PET-OMAD-S (machine-learned potential) run on Ta1 W1 in Cmmm finished: energy relative to the P2/m phase = -12.59 meV per atom
PET-OMat-S (machine-learned potential) run on CaTi2S4 in I41/amd finished: energy relative to the P2/m phase = 106.4 meV per atom